Calculated properties

We ran phonons at Γ and the response to a field (r2SCAN+rVV10) on AuAlTe2 in Ibam (temperature: 900, bands: hse06, carriers: electrons, doping: 19) and found that its AMSET input static dielectric constant ε_0 is 9.6 and its effective polar optical phonon energy ħω_po is 36 meV.

We ran Boltzmann equation in r2SCAN on Mg3HgAs16 in C2 (temperature: 300) and found that its isotropic average of the lattice thermal conductivity tensor at 300 K (Boltzmann transport, r2SCAN meta-GGA) is 0.83 W m⁻¹ K⁻¹, its 300 K lattice thermal conductivity (LTC) in the lowest-κ direction from r2SCAN Boltzmann transport calculations is 0.56 W m⁻¹ K⁻¹, its max/min LTC anisotropy at 300 K (DFT-r2SCAN + BTE) is 1.74, its mean relative phonon linewidth at 300 K (BTE, r2SCAN) is 2.35 % and its off-diagonal fraction κ_OD/κ_L at 300 K (BTE, r2SCAN) is 21.14 %.

We ran HSE06 hybrid DFT on NH4Na2Tl3Be2InAlF14 in P1 and found that its calculated smallest direct gap is 4.93 eV.

When the (31-1) surface of Mo4C3 in C2/m is calculated with DFT-LDA, the surface formation energy is 1.56 J m⁻².

We ran r2SCAN meta-GGA on Ba4AgHgSnSb in R3m and found that its ε_∞ (r2SCAN) is 32.66.

When CuAc2SbTe5 in No. 62 is calculated with r2SCAN meta-GGA, the ΔH_f is -1.10 eV per atom.

When Zr4Mo3Re3Tc2 intermetallic in No. 187 is calculated with r2SCAN, harmonic, the lowest zone-center optical phonon frequency from r2SCAN (imaginary modes shown as negative) is 85 cm⁻¹, the highest Γ-point phonon frequency without LO-TO splitting (r2SCAN) is 305 cm⁻¹, the r2SCAN minimum phonon frequency ω_min over cell-doubling modes (< 0 if imaginary) is 37 cm⁻¹, the largest-magnitude imaginary frequency in the r2SCAN phonon spectrum (shown as negative, 0 if none) is 0 cm⁻¹, the maximum phonon energy ħω_max (r²SCAN) is 305 cm⁻¹ and the mean vibrational frequency from the r²SCAN functional is 154 cm⁻¹.

We ran r2SCAN meta-GGA on MgGe (magnesium germanide) in No. 62 and found that its total magnetic moment per atom is 0.00 μ_B/atom.